{"formula": "Ce-doped In2O3 (Ia-3, 9.5×10²⁰ cm⁻³, 3.12% of In sites substituted)", "case": "charge-neutral periodic doping, site bonded to 6 oxygen atoms, cell fixed to the undoped r2SCAN lattice, dopant site symmetry 2, no spin-orbit interaction", "xc": "LAK on r2SCAN geometries", "remark": "not checked against measurements; another form is close in energy, and other methods may prefer it; dopant states pin the Fermi level, so the carrier count is an estimate", "projection of the CBM state onto Ce [%]": 0.4, "conduction band edge spin splitting (minority minus majority) [eV]": 0.001}